Simulation summary

isolated Cu adatom at an Mn-alloyed B-type step edge on Cu(111) (Mn in alternate edge sites) by transition-state theory on RPBE with PBEsol's prefactor (remark: the same calculation in r2SCAN+rVV10 missed its lab check on barriers; the added element's arrangement is assumed; only a scale, as the barrier is under 3 kT) -> k_terrace per path for hopping (T = 100 °C) 1.4e+11 s⁻¹, k_terrace per path for hopping (T = 250 °C) 2.9e+11 s⁻¹, k_terrace per path for hopping (T = 400 °C) 4.4e+11 s⁻¹
single Cu atom adsorbed at an A-type, square-microfaceted step of Ir(111) by transition-state theory on r2SCAN+rVV10 (remark: this method missed its lab check on barriers) -> k_terrace per path for hopping (T = 25 °C) 2.9e+09 s⁻¹, k_terrace per path for hopping (T = 100 °C) 1.1e+10 s⁻¹, k_terrace per path for hopping (T = 250 °C) 5.1e+10 s⁻¹